First-principles data

At the DFT (PBEsol) level, a silicon substitutional on antimony (Si_Sb) in tetragonal strontium calcium antimonide SrCaSb (I4/mmm) (substituted fraction x = 1/10) shows a net spin moment of the cell of 1 μB and a largest spin moment on one atom of 0.029 μB.

According to DFT (r2SCAN), a neutral vacant zinc site (Va_Zn) in monoclinic Zn2Si3O8 (C2/m) (26-atom simulation cell) (remark: doubtful) has a net spin moment of the cell of 2 μB.

At the DFT (PBEsol) level, cubic intermetallic FeW3 (110) (Fm-3m) (d_slab = 6.5 Å) shows a mean distance to the nearest neighbour of 2.605 Å, a distance between the film's outermost nuclei of 4.280 Å and a shortest distance between two atoms of 2.577 Å.

At the DFT (PBEsol) level, a neutral vacant sulfur site (Va_S) in tetragonal palladium nickel sulfide Pd3NiS4 (P4_2/m) (supercell size: 32 atoms, reference: pure elements) shows a formation energy of 3.11 eV.

At the DFT (PBEsol) level, rhombohedral magnesium lead sulfide MgPb3S4 (R-3m) shows a lowest optical phonon at the zone centre (negative if imaginary) of 40.98 cm⁻¹.

At the SevenNet-0 (machine-learned potential) level, a germanium substitutional on oxygen (Ge_O) in ferroelectric lithium tantalate (R3c) (substituted fraction x = 1/24) shows a substitution energy of 8.48 eV.

At the DFT-LDA level, a sheet of CuV2F12 (P-1) (2 layers) shows a net magnetic moment of 0.07 μB per atom.

At the r²SCAN+SOC level, tetragonal intermetallic Ta3Mo2 (110) (I4/mmm) (d_slab = 4.5 Å) shows a work function of 4.60 eV.

At the hybrid DFT (HSE06) level, hexagonal intermetallic Nb2CuZn3 (10-10) (P6_3/mmc) (d_slab = 4.3 Å) (remark: doubtful) shows a work function of 4.08 eV.

At the DFT (r2SCAN) level, trigonal GaAl2BP4 (11-20) (P3m1) (d_slab = 3.7 Å) shows an electron affinity of 3.84 eV.

According to DFT (PBEsol), trigonal ordered W0.5Mo0.5Ru3 (P-3m1) has a volume of 13.8 Å³ per atom.

At the DFT (PBEsol) level, the (100) surface of BeTl2SiTe4 (I-42m) (8.3 Å film) shows a surface energy of 0.20 J/m².

According to DFT (r2SCAN), a slab cut parallel to the (10-10) plane of intermetallic Ti2NiAl3 (~9 Å thick, indexed on the ordered crystal's axes, outermost Al replaced by Si) has a net magnetic moment of 0.38 μB per atom.

According to DFT (r2SCAN), a zinc substitutional on germanium (Zn_Ge) (4-fold site) in orthorhombic La2Ir4Ge3Si (C222) (substituted fraction x = 1/9) has a lattice constant a of 6.021 Å, a lattice constant b of 6.012 Å, a lattice constant c of 10.20 Å, a mean distance from the doped site to its 4 nearest neighbours of 2.504 Å and a change in volume per atom of -0.094 %.

At the DFT (r2SCAN) level, monoclinic yttrium gallium aluminum nitride YGa3Al2N6 (P2) shows a lattice constant a of 4.562 Å, a lattice constant b of 4.602 Å, a lattice constant c of 7.261 Å, a density of 5.003 g/cm³, a mean distance to the nearest neighbour of 1.950 Å and a mean distance from Y to its 4 nearest neighbours of 2.189 Å.

Experiment gives LiAlO2 (phase not stated) a formation enthalpy of -1188.7 kJ/mol, or -3.0799 eV/atom (298 K). According to DFT-LDA, δ-lithium aluminum oxide (remark: doubtful: it includes the strain energy of another functional's geometry) has a formation energy of -3.01 eV per atom.